Calculated properties

Compound & Space group & Functional & Formation energy [eV per atom] \\
\hline
cubic LiBC (lithium borocarbide) & F$\bar{4}$3m, No. 216 & DFT (r2SCAN) & 0.17 \\
monoclinic AlGa$_{3}$O$_{3}$ & C2/m, No. 12 & DFT (r2SCAN) & -1.88 \\
BiTa3O9 & P21/m & hybrid DFT (HSE06) & -2.62 \\
orthorhombic Be$_{2}$CN$_{2}$O & Pnma, No. 62 & r²SCAN+rVV10 & -1.35 \\
NiMnTe3 & R-3m & r²SCAN+rVV10 & -0.35 \\
monoclinic CrLi$_{4}$N$_{10}$Si$_{5}$ & Cm, No. 8 & DFT (r2SCAN) & -1.07 \\
Rb3Na2SiP3 & Pnma & LAK & -0.53 \\
Rb3LiGe2Si2 & Pnma & DFT (r2SCAN) & -0.23 \\